Tl2SiF6 (Fm-3m) was studied in SevenNet-0 (machine-learned potential), where its cell volume per atom equals 18.0 Å^3/atom.